Calculated properties

Al3In3AsP5 (Cm) was studied in r²SCAN+D3(BJ) (remark: doubtful: it includes the strain energy of another functional's geometry), where its energy of mixing ΔE_mix (reference states: InAlAs2 and InAlP2, both in space group Cm) equals 3.158 meV atom⁻¹.